{"compound": "SnPb₂Br₆", "space_group": "R3̄m, #166", "system": "Ga on the Sn site (GaSn), 1 of 4 replaced", "method": "DD-r²SCANH", "calculated gap between filled and empty levels [eV]": 1.495, "net spin moment of the cell [μB]": 1, "largest spin moment on one atom [μB]": 0.408}
{"compound": "Sn₄Zr₂S₅ClSe₆", "space_group": "P3m1, #156", "system": "pair in the middle configuration", "method": "rVV10", "calculated gap between filled and empty levels [eV]": 0.000}
{"compound": "AlIn₆PSb₆", "space_group": "P1, #1", "system": "Pb on the In site (PbIn) (site 3 of 3), 1 of 12 replaced", "method": "PBEsol", "calculated gap between filled and empty levels [eV]": 0.000}
{"compound": "TiRb₂Cl₄Br₂", "space_group": "I4/mmm, #139", "system": "S on the Cl site (SCl), 1 of 16 replaced", "method": "PBEsol", "calculated gap between filled and empty levels [eV]": 0.667}
{"compound": "antiperovskite SnCa₃O", "system": "Bi on the Ca site (BiCa), 1 of 21 replaced", "method": "r²SCAN+SOC", "calculated gap between filled and empty levels [eV]": 0.000}
{"compound": "Pb3Sn2Se4Te", "space_group": "Cm", "system": "In substituting for Pb (site 1 of 3), 1 in 9", "method": "HSE06", "calculated gap between filled and empty levels [eV]": 0.000}
{"compound": "BiCuTlCl₆", "space_group": "C2, #5", "system": "neutral O at an interstitial site (Oᵢ), supercell size: 27 atoms", "method": "HSE06", "calculated gap between filled and empty levels [eV]": 2.210, "net spin moment of the cell [μB]": 3, "largest spin moment on one atom [μB]": 0.664}
{"compound": "NaCN₄H₃O", "space_group": "Pmma, #51", "system": "P on the C site (PC), 1 of 4 replaced", "method": "r²SCAN+D3(BJ)", "calculated gap between filled and empty levels [eV]": 1.162}
{"compound": "Ga₇N₂P₅", "space_group": "I4̄m2, #119", "system": "Cd on the Ga site (CdGa) (site 4 of 4), doped with 14.3% cadmium", "method": "HSE06", "calculated gap between filled and empty levels [eV]": 0.000}
{"compound": "Ge₆STe₅", "space_group": "P1, #1", "system": "neutral Te-on-Ge antisite (TeGe) (site 5 of 6), supercell size: 24 atoms", "method": "HSE06", "calculated gap between filled and empty levels [eV]": 0.000}
{"compound": "SnPb₇S₄Se₄", "space_group": "P2/m, #10", "system": "neutral vacancy on the Se sublattice (VSe), supercell size: 32 atoms", "method": "HSE06", "calculated gap between filled and empty levels [eV]": 0.024}
{"compound": "Cu2CdSnS2Se2", "space_group": "C2", "system": "Ga substituting for Sn, 1 in 4", "method": "HSE06", "calculated gap between filled and empty levels [eV]": 0.000}